Q: What does rev-vdW-DF2 give for MeCpPtMe3/Ru(0001) (clean surface) (molecularly adsorbed at 0.99 per nm²) (remark: partly dissociated, with a bond stretched by over 18%; at best metastable, as a reacted form is lower in r2SCAN+rVV10)?
A: The shortest bond from adsorbate Pt to surface Ru is 2.67 Å.